Calculated properties

PBEsol on r2SCAN geometries predicts that a knocked-on nitrogen atom in hexagonal AlN (aluminum nitride) in #186 (wurtzite lattice, 4 Al nearest neighbours, simulation cell of 192 atoms at 0 K, initial velocity at roughly 3° to [10-10] and 59° to the direction towards a bonded neighbour, along a line passing 0.5 Å from the Al atom 3.6 Å in front, a single 15.7 eV recoil event) (remark: not checked against measurements) has a potential energy over the perfect crystal's (at the trajectory's highest frame) of 12.57 eV.
HSE06 on r2SCAN geometries predicts that a knocked-on silicon atom in cubic Si (silicon) in #227 (PKA coordinated by 4 Si, 144-atom supercell, 0 K, recoil direction [-1 0.19 0], 47° from the direction to a bonded neighbor, impact parameter 1.5 Å with the Si atom 4.3 Å ahead, single trajectory, PKA energy 22.6 eV) (remark: not checked against measurements) has a potential energy over the perfect crystal's (at the trajectory's highest frame) of 20.61 eV.
PBEsol on r2SCAN geometries predicts that a knocked-on silicon atom in cubic ordered Si0.5Ge0.5 in #216 (144-atom simulation box at 0 K, one trajectory at recoil energy 20.6 eV, 4 bonded Ge neighbours, knock-on direction tilted approx. 3° from [110] and 38° from the direction towards one of them, Si atom 3.9 Å forward along the recoil axis and 0.2 Å off it) (remark: not checked against measurements) has a potential energy over the perfect crystal's (at the trajectory's highest frame) of 13.24 eV.
r2SCAN molecular dynamics predicts that a knocked-on carbon atom in cubic SiC (silicon carbide) in #216 (184-atom simulation box at 0 K, one trajectory at recoil energy 18.8 eV, 4 bonded Si neighbours, knock-on direction tilted approx. 3° from [100] and 52° from the direction towards one of them, C atom 4.3 Å forward along the recoil axis and 0.2 Å off it) has a potential energy over the perfect crystal's (at 271.61 fs) of 13.96 eV.
PBEsol on r2SCAN geometries predicts that a knocked-on silicon atom in Si3N4 (silicon nitride) (β-Si3N4 phase, one run, 39.1 eV primary knock-on atom with 4 bonds to N, 182 atoms, T = 0 K, initial velocity tilted ~3° from [11-20] and at 25° to one of its bond vectors, aimed 0.7 Å off the N atom 1.6 Å ahead) (remark: not checked against measurements) has a potential energy over the perfect crystal's (at the trajectory's highest frame) of 30.53 eV.
HSE06 on r2SCAN geometries gives a recoiling O atom in HfO2 (monoclinic baddeleyite structure, axes a < b < c, β = 99°, bonded to 4 Hf, 192-atom cell at 0 K, kicked along [0.99 -1 -0.94], 71° from pointing at a bonded neighbour, on a line that passes 0.1 Å from the O atom 3.6 Å ahead, one trajectory after a recoil of 14.3 eV) (remark: not checked against measurements; may be off, as a trajectory didn't conserve energy well) a potential energy over the perfect crystal's (at the trajectory's highest frame) of 12.23 eV.
PBEsol on r2SCAN geometries predicts that a knocked-on aluminum atom in Al2O3 (alumina) (corundum, CN = 6 (O), 190 atoms, 0 K, one run with E_PKA = 17.2 eV, direction [0.05 0.95 -1 -0.04], 38° off a PKA-to-ligand vector, impact parameter b = 0.8 Å to O 4.3 Å ahead) (remark: not checked against measurements) has a potential energy over the perfect crystal's (at the trajectory's highest frame) of 11.79 eV.